First-principles data

trigonal ordered Ga$_{0.5}$Al$_{0.5}$N (space group P3m1), -1.5% uniaxial strain along [1-100] by GGA-PBEsol (remark: without LO-TO splitting) → highest-frequency Γ mode without LO–TO splitting 704 1/cm
tetragonal ordered Cs$_{0.5}$Rb$_{0.5}$PbCl$_{3}$ (space group P4/mmm) by PET-MAD-S 1.6 (machine-learned potential) (remark: without LO-TO splitting) → highest-frequency Γ mode without LO–TO splitting 253 1/cm
hexagonal Ti$_{3}$V$_{3}$GeSi$_{2}$ (space group P-6) by SevenNet-0 (machine-learned potential) (remark: without LO-TO splitting) → highest-frequency Γ mode without LO–TO splitting 412 1/cm
rutile TiO2 (space group P42/mnm) by GGA-PBEsol (remark: without LO-TO splitting) → highest-frequency Γ mode without LO–TO splitting 794 1/cm [experiment: highest zone-centre phonon 826 cm⁻¹ (rutile, Raman-active B2g mode)]